According to r2SCAN+rVV10, ScCaNaBr₆ (No. 43) has a D_calc of 3.53 g cm⁻³, a formation energy with respect to competing phases of 19 meV atom⁻¹ and an atomisation energy per atom of 3.84 eV atom⁻¹.
At the r²SCAN level, BaY2NiO5 (P4/mbm) shows a D_calc of 6.38 g cm⁻³, a formation energy with respect to competing phases of 1 meV atom⁻¹ and an atomisation energy per atom of 6.30 eV atom⁻¹.
According to r²SCAN, CaYSi2 (Pmmn) has a D_calc of 3.40 g cm⁻³, a formation energy with respect to competing phases of 5 meV atom⁻¹, an atomisation energy per atom of 4.63 eV atom⁻¹ and a N(EF) of 0.38 per eV per atom.
According to GGA-PBE, La2Sb (Pnnm) has a D_calc of 5.62 g cm⁻³, a formation energy with respect to competing phases of 299 meV atom⁻¹, an atomisation energy per atom of 4.33 eV atom⁻¹ and a N(EF) of 1.22 per eV per atom. Experimentally, La2Sb (I4/mmm) has a density of 6.87 g/cm³ (298 K, X-ray density).
At the r2SCAN+rVV10 level, AlAsO3 (R-3) shows a D_calc of 4.04 g cm⁻³, a formation energy with respect to competing phases of 0 meV atom⁻¹ and an atomisation energy per atom of 5.39 eV atom⁻¹.
At the r²SCAN level, Ni₄La₃Si₄ (No. 71) shows a D_calc of 6.24 g cm⁻³, a formation energy with respect to competing phases of 11 meV atom⁻¹, an atomisation energy per atom of 5.22 eV atom⁻¹ and a N(EF) of 0.79 per eV per atom.
According to GGA-PBE, Pt₂K (No. 227) has a D_calc of 11.89 g cm⁻³, a formation energy with respect to competing phases of -186 meV atom⁻¹, an atomisation energy per atom of 4.17 eV atom⁻¹ and a N(EF) of 0.41 per eV per atom.
At the r²SCAN level, anhydrite (CaSO₄) shows a D_calc of 2.97 g cm⁻³, a formation energy with respect to competing phases of -255 meV atom⁻¹ and an atomisation energy per atom of 5.13 eV atom⁻¹. Experimentally, CaSO4 (Cmcm) has a density of 2.96 g/cm³ (anhydrous) and a cohesive energy of 2887.8 kJ/mol (298 K, enthalpy of atomisation at 298.15 K).
At the r²SCAN level, Sn₂Nb₃Hf₃ (No. 155) shows a D_calc of 10.87 g cm⁻³, a formation energy with respect to competing phases of 71 meV atom⁻¹, an atomisation energy per atom of 5.82 eV atom⁻¹ and a N(EF) of 1.26 per eV per atom.
According to GGA-PBEsol, AuIr₃Rh₆ (No. 123) has a D_calc of 16.47 g cm⁻³ and a N(EF) of 1.03 per eV per atom.
At the r2SCAN+rVV10 level, RbNbO3 (P-1) shows a D_calc of 4.21 g cm⁻³, a formation energy with respect to competing phases of 20 meV atom⁻¹ and an atomisation energy per atom of 5.97 eV atom⁻¹.
According to r2SCAN+rVV10, BiRhLi (No. 129) has a D_calc of 9.36 g cm⁻³, a formation energy with respect to competing phases of -28 meV atom⁻¹, an atomisation energy per atom of 3.73 eV atom⁻¹ and a N(EF) of 0.49 per eV per atom.
According to GGA-PBEsol, Na3AsS4 (P-421c) has a D_calc of 2.63 g cm⁻³.
According to r2SCAN+rVV10, TlBO₃ (No. 15) has a D_calc of 8.09 g cm⁻³, a formation energy with respect to competing phases of 69 meV atom⁻¹ and an atomisation energy per atom of 5.13 eV atom⁻¹.
At the GGA-PBE level, Th₄CN₃ (No. 221) shows a D_calc of 11.43 g cm⁻³, a formation energy with respect to competing phases of 0 meV atom⁻¹, an atomisation energy per atom of 7.34 eV atom⁻¹ and a N(EF) of 0.43 per eV per atom.
According to r²SCAN, PdZrP (No. 62) has a D_calc of 7.95 g cm⁻³, a formation energy with respect to competing phases of 27 meV atom⁻¹, an atomisation energy per atom of 5.55 eV atom⁻¹ and a N(EF) of 0.45 per eV per atom.